DFT results

At the DFT (PBEsol) level, BaSrScSbO6 in F-43m shows a mean atomic volume of 13.4 Å^3/atom.

At the hybrid DFT (HSE06) level, Ga3Cu2Y in #191 shows a computed band-gap energy of 0.00 eV.

According to r2SCAN+D3(BJ), AlInZn3 in #186 (remark: doubtful: the k-mesh, or the interpolation on it, may be too coarse) has a density of states within about 0.2 eV of the Fermi energy of 0.333 states/eV per atom.

At the r2SCAN+D3(BJ) level, Pt3TiS6Te2 in #156 shows a heat of formation of -0.29 eV per atom.

At the PET-MAD-S 1.6 (machine-learned potential) level, Ac4N2TeSeI2 in #8 shows a Voigt–Reuss–Hill shear modulus of 15.40 GPa, an E_VRH of 39.92 GPa, a highest phonon frequency at q = 0 for the cell used in the calculation of 460.5 cm-1, a mixing energy relative to Ac2NSeI and Ac2NTeI in the C2/m structure of 8.034 meV/atom, a polycrystalline Poisson's ratio ν (Hill average) of 0.296 and a longitudinal sound speed in the polycrystalline material of 2.747 km/s.

According to r2SCAN+SOC, Pb4Mg3S7 in #166 (under uniaxial strain of +1.5% in the [0001] direction) has a density of states within about 0.4 eV of the Fermi energy of 0.050 states/eV per atom.

According to PET-OMAD-S (machine-learned potential), Zr5NbC6 in #164 has a heat of formation of -0.90 eV per atom.

According to DFT (r2SCAN), Be2Cd2SeTe3 in #156 has a mass density of 5.378 g/cm³, an average nearest-neighbor distance of 2.514 Å, a cell parameter a of 4.198 Å, a lattice parameter c of 14.25 Å and an average Be-site bond length (4 nearest neighbors) of 2.495 Å.